{"formula": "ScNiNO", "sg": "Pmmm, No. 47", "case": "neutral V_{O} center, 32-atom cell, from the pure elements", "xc": "HSE06 hybrid DFT", "remark": "doubtful: it includes the strain energy of another functional's geometry", "ΔEf [eV]": 4.5}
{"formula": "LaTlI", "case": "neutral I_{Tl} center in a sheet, 24-atom cell, from the pure elements", "xc": "SevenNet-0 (machine-learned potential)", "ΔEf [eV]": -1.0}